formula  space group  method  result
MnAuZn2 intermetallic  I-4m2, tetragonal  DFT (r2SCAN)  magnitude of the spin contribution to the manganese magnetic moment in the presence of SOC 3.98 μB; net spin magnetic moment including spin–orbit interaction 4.01 μB per formula unit
BaMgB2O5  P21/c  DFT (r2SCAN)  stiffness coefficient c46 -20.4 GPa
Sc5Hf  Amm2  DFT (r2SCAN)  stiffness coefficient c11 115 GPa; stiffness coefficient c12 32.0 GPa; stiffness coefficient c13 37.7 GPa; stiffness coefficient c22 121 GPa; stiffness coefficient c23 43.8 GPa; stiffness coefficient c33 112 GPa
RbAu2In2 intermetallic  C2/m, monoclinic  DFT (r2SCAN)  4p-projected electron count per Rb site in the occupied bands 6.0; DOS-weighted average of E − EF over occupied Rb 4p states -12.02 eV; 5d-projected electron count per Au site in the occupied bands 9.7; DOS-weighted average of E − EF over occupied Au 5d states -4.58 eV; 5s-projected electron count per In site in the occupied bands 1.5; DOS-weighted average of E − EF over occupied In 5s states -5.23 eV
Ca4Ti4GeSi3O20  P1, triclinic  r2SCAN + SOC  hole-band spin splitting 0.00 meV; spin splitting ΔCB 0.00 meV
CsCdUTe3  Cmcm  r2SCAN+rVV10  calculated bandgap energy 0.6 eV
Cs2CrIF6  I4/mmm  r2SCAN+U  calculated smallest valence-to-conduction band separation at the same k-point 1.46 eV; bandgap calculated with spin–orbit coupling (SOC) 1.47 eV
Y6InGa2 intermetallic  Immm, orthorhombic  DFT (r2SCAN)  reflectance at a wavelength of 450 nm 45 %; reflectance at a wavelength of 550 nm 49 %; reflectance at a wavelength of 633 nm 54 %; reflectance at a wavelength of 650 nm 54 %
KIO3  R3c  DFT (r2SCAN)  VB1–VB2 splitting 0.66 eV
CaHfNi2  P4/mmm  DFT (r2SCAN)  reflectance at a wavelength of 450 nm 34 %; reflectance at a wavelength of 550 nm 53 %; reflectance at a wavelength of 633 nm 54 %; reflectance at a wavelength of 650 nm 54 %
C12H14Cl2N2O8  P-1  r2SCAN+rVV10 shifted to the HSE06 gap  index of refraction at 589 nm along a principal axis tilted 30° from b 1.54; n(589 nm) at 27° from the a axis 1.77; refractive index at 589 nm at 18° to the c axis 1.80
ScZrGe4  Amm2  DFT (r2SCAN)  Fermi-level density of states 0.27 per eV per atom